[HSE06] Ga vacancy with added 2 H near the interface of amorphous SiO2 on amorphous InGaZnO4, 2.6 Å into the amorphous InGaZnO4 from interface 1 (remark: one site in one model; includes a wider rearrangement of the stack; this method missed its lab check): transition level above valence band of amorphous InGaZnO4 (+1/-1) = 1.32 eV